Computed values

YScIr₂ (Cmmm, No. 65)
functional: r²SCAN
D(EF) with spin-orbit interaction: 0.29 per eV per atom
spin-orbit-corrected cohesive energy E_coh: 6.12 eV/atom

BaAu₂Ga₅ (C2/m, No. 12)
functional: r²SCAN
D(EF) with spin-orbit interaction: 0.28 per eV per atom

FeIrAs6 (C2/m)
functional: r²SCAN
D(EF) with spin-orbit interaction: 0.03 per eV per atom

Sc₂Ir₅InSi₂ (P4/mbm, No. 127)
functional: r²SCAN
D(EF) with spin-orbit interaction: 0.27 per eV per atom

Pd₂AgAu (I4/mmm, No. 139)
functional: r²SCAN
D(EF) with spin-orbit interaction: 0.45 per eV per atom

YRhPt₂ (P4/mmm, No. 123)
functional: r²SCAN
D(EF) with spin-orbit interaction: 0.91 per eV per atom
spin-orbit-corrected cohesive energy E_coh: 5.77 eV/atom

Sc₃HfTi₂N₆ (C2/m, No. 12)
functional: r²SCAN
D(EF) with spin-orbit interaction: 0.31 per eV per atom
spin-orbit-corrected cohesive energy E_coh: 6.75 eV/atom

MnAu₆Zn₁₂ (R3̄, No. 148)
functional: r²SCAN
D(EF) with spin-orbit interaction: 0.24 per eV per atom

W₃Ge (Pm3̄n, No. 223)
functional: r²SCAN
D(EF) with spin-orbit interaction: 0.41 per eV per atom

LaRu₂SbN (Cmcm, No. 63)
functional: r²SCAN
D(EF) with spin-orbit interaction: 0.34 per eV per atom

Ir₂Zn₆Ga (C2/m, No. 12)
functional: r²SCAN
D(EF) with spin-orbit interaction: 0.31 per eV per atom

Zr₄AlC₂Bi (P6̄m2, No. 187)
functional: r²SCAN
D(EF) with spin-orbit interaction: 0.28 per eV per atom